{"compound": "initially bare amorphous Al2O3, after adsorbing 7.2 HF per nm²", "system": "1.11 nm² cell", "method": "r2SCAN+rVV10", "remark": "a rebuilt layer, which a real surface needn't reach; from a provisional projection; one patch of a glass that a learned potential made", "⟨ICOHP⟩ of F–Al bonds, added F bound to 1 Al [eV]": -7.46, "ICOBI_avg (F–Al) for added F with 1 F–Al bonds": 0.61}
{"compound": "AlN(10-10), with one NH2 on each top Al and one H on each top N, after replacing 4.3 NH2 per nm² by F", "system": "0.93 nm² cell", "method": "r2SCAN+rVV10", "remark": "from a provisional projection", "⟨ICOHP⟩ of F–Al bonds, added F bound to 1 Al [eV]": -7.56, "ICOBI_avg (F–Al) for added F with 1 F–Al bonds": 0.60}